First-principles data

| Compound | Space group | Case | Method | E_f [eV] |
|---|---|---|---|---|
| AlCuNb | I4mm | neutral V_{Nb} center, 27-atom cell, from the pure elements | PBEsol | 2.48 |